Within rev-vdW-DF2, Si₂Cl₆ on Ni-terminated δ-Ni₂Si(100), indexed with b < a < c is found to have a shortest bond from adsorbate Cl to surface Ni of 2.32 Å, a longest Cl-Si bond length within the adsorbate of 2.09 Å and a Si-Si bond length within the adsorbate of 2.37 Å.
Cl atom adsorbed on the clean Ni(111) surface (adsorbate surface density 1.20 × 10¹⁸ m⁻²) was studied in vdW-DF2, where its shortest bond from adsorbate Cl to surface Ni equals 2.39 Å.